Task: estimate the r²SCAN+rVV10 result for Ba₂Sr₃Cl₉ [No. 5].
Answer: ρ 3.24 g cm⁻³, signed distance to the hull of all other phases (positive above) 58 meV atom⁻¹ and E_coh 4.39 eV atom⁻¹